* HfB2 (space group P6/mmm), interstitial Os: RPBE on r2SCAN geometries (remark: not checked against measurements; may not be converged with the cell's size; it pushes an atom of B off its site) solution energy (against bulk Os) 9.73 eV
* splitting of Al(C2H5)3* into Al(C2H5)2* and C2H5* on the aluminum-terminated (001) face of theta-CuAl2 after preadsorption of 6.2 iodine atoms per square nanometer, surface cell area 1.46 nm²: rev-vdW-DF2 Al-C distance in the transition state (breaking bond) 3.06 Å, magnitude of the transition state's imaginary frequency (rigid slab) 23 cm-1, net Bader charge on the adsorbate in the transition state -0.01 e, zero-point correction to the forward barrier 0.04 eV
* NH2/H-terminated AlN(10-10) (one NH2 on each top-layer Al, one H on each top-layer N), surface N atom (bonded to 2 H and Al, and to Ga of the adsorbate; donating 2 H bonds to N; 0.1 Å above the adsorbate-free surface's top heavy atom) beside intact adsorbed GaMe3, 1.08 nm⁻² coverage: r2SCAN+rVV10 bond length N-H 1.02 Å, bond length N-Al 1.89 Å, bond length N-Ga (to the adsorbate) 2.14 Å, shortest hydrogen-bond length from H to its acceptor (donated to N) 2.33 Å
* amorphous MgAl2O4, one triplet O2 molecule, at one cell's lowest site, centred 2.6 Å from the nearest atom of the undisturbed glass, closest contact O to Mg 2.45 Å: rev-vdW-DF2 on r2SCAN+rVV10 geometries (remark: not checked against measurements; a learned potential made the glass; the search can miss sites where the gas takes an electron or reacts) solution energy (from the free gas, negative if bound) 0.48 eV
* bare Ru(0001) surface, band of the skeletal bend at Si bonded to three F and two Ru (mixed with the Ru-F stretch of F bonded to Ru and Si; the lower in wavenumber of 2 such; one mode per cell) at the reacting site before the step F* + SiF3* → SiF4 (earlier: SiF4 dissociates at its bond to F), cell area 1.0 nm²: rev-vdW-DF2 (remark: such values missed their lab check in r2SCAN+rVV10) harmonic wavenumber 291 cm-1
* beta-Ga2O3, S_O-Li_Ga complex, charge +1, spin 1/2, on the Ga site with 4 O at a mean 1.84 Å and the O site with 3 Ga at a mean 1.91 Å, about C1 symmetry, nucleus: S with 1 O at 1.59 Å, 1 Ga at 2.38 Å and 1 Li at 2.47 Å, part of the defect and with the most spin: HSE06 hybrid DFT (remark: this charge is never the stable one; the isotropic part lacks core polarization) isotropic ³³S hyperfine coupling a 34.1 MHz, axial ³³S hyperfine coupling b (A∥ = a + 2b) 73.5 MHz
* a free-standing (-111) film of 6 cation layers cut from monoclinic (P21/c) Hf0.5Zr0.5O2, Hf and Zr in alternate planes, with 2 H2O taken up on each face, doped with 2 Gd for Hf and 1 O vacancy per 44 Å² cell, dopants in the middle layers: r2SCAN+rVV10 (remark: not checked against measurements; sensitive to the arrangement of H; the k-mesh can miss a band edge; 4f levels left out) ionisation energy (face with the higher vacuum level before doping) 6.63 eV, ionisation energy (face with the lower vacuum level before doping) 6.13 eV, electron affinity (face with the higher vacuum level before doping) 2.78 eV, electron affinity (face with the lower vacuum level before doping) 2.27 eV, calculated band gap (counting any surface states) 3.86 eV
* R-type WSi2N4 bilayer with AbBcBbA BcCaCcB stacking, P⊥ = 1 GPa, sites bottom → top, anions uppercase: optB86b-vdW (remark: not checked against measurements) interlayer spacing between the facing atomic planes 2.898 Å, electrostatic potential step (vacuum above minus below) 174.8 mV, interlayer shear mode of rigid layers 17.1 cm-1, interlayer breathing mode of rigid layers 32.1 cm-1, mean electrostatic potential at the upper layer's atoms minus the lower's 170.7 mV
* Si (001) 2x1 (clean surface), reaction GeH3SiH3(g) → GeH2SiH3* + H* (dissociative adsorption) at facing atoms of two dimer rows (bare Si and bare Si), 2.36 nm² supercell: rev-vdW-DF2//r2SCAN+rVV10 (remark: not checked against measurements; a state with two lone dangling bonds may have a lower, spin-polarized form) reaction energy (from the separated reactants to the product) -2.07 eV
* pristine Co(0001), Cl atom (bonded to 3 Co of the surface; one of 3 alike) of reacted InCl3 (split into In (on Co) and 3 × Cl (on Co)), 1.19 nm⁻² coverage: PBEsol ΔSCF on r2SCAN+rVV10 geometries (remark: not checked against measurements; other products may be lower) core-level Cl 2p3/2 binding-energy shift (relative to Cl bonded to In in gaseous InCl3, after adding the adsorbate-free surface's work function) -2.07 eV
* hydroxylated monoclinic HfO2 (-111) facet with 2.3 terminal OH and 2.3 μ-OH groups per nm², surface Hf atom (bonded to 6 O, and to O of the adsorbate; 1.6 Å below the adsorbate-free surface's top heavy atom) beside intact adsorbed RuCpEt(CO)2, 0.76 nm⁻² coverage: r2SCAN ΔSCF on r2SCAN+rVV10 geometries (remark: its lab check passed, but had no case like this; less sure for a transition metal in a compound) core-level Hf 4f7/2 binding-energy shift (relative to the substrate's own line) 0.29 eV, initial-state part of the Hf 4f7/2 shift (relative to the substrate's own line) 0.24 eV, final-state (screening) part of the Hf 4f7/2 shift (relative to the substrate's own line) 0.05 eV
* orthorhombic TiSi2 (space group Fddd), freestanding (111) thin film (t = 0.87 nm), axes labelled so that a is shortest and c longest, 14-layer slab, both surfaces Si-terminated, cut plane 0.28 Å above the next Si layer, 4.4 O atoms/nm² in an ordered overlayer on the upper surface, T = 300 K, transport along [1-10]: r2SCAN meta-GGA (remark: not checked against measurements; partly reconstructed from the ideal cut) ballistic conductance per width 4.38 G₀/nm, ballistic conductance per cross-sectional area 0.391 ×10¹⁵ S/m², ratio to the bulk's ballistic conductance per area 0.629, ratio to the bulk's conductivity (at the same constant relaxation time) 0.303